First-principles data

At the rev-vdW-DF2 level, the reaction HCHO* → CH2* + O* on Ru(0001) precovered with 0.6 cymene per nm² (1.59 nm² cell, cymene: p-cymene) (remark: this method missed its lab check on clean surfaces' barriers; any barrier to entering the layer is left out) shows a transition-state energy referenced to the vapour-phase reactant of -0.52 eV. At the rev-vdW-DF2 level, the elementary step AlH3(N(CH3)3)(ads) → AlH3(ads) + N(CH3)3(ads) on Mo(110) bearing an O precoverage of 10.7 nm⁻² (slab area 1.12 × 10⁻¹⁴ cm² per cell) (remark: this method missed its lab check on clean surfaces' barriers; the layer has a lower arrangement that the search missed; the layer rearranges into a higher form than its reference, and a lower one may exist; only an estimate, as no saddle converged; further bonds break past the saddle) shows a transition-state energy referenced to the vapour-phase reactant of -1.46 eV. At the RPBE//rev-vdW-DF2 level, the reaction Rh(C2H4)2(Cp)* → Rh(C2H4)2* + (Cp)* on Rh(111) precovered with 1.9 (Cp) per nm² (slab area 1.57 × 10⁻¹⁴ cm² per cell) (remark: any barrier to entering the layer is left out; only an estimate, as no saddle converged) shows a transition-state energy referenced to the vapour-phase reactant of 1.77 eV.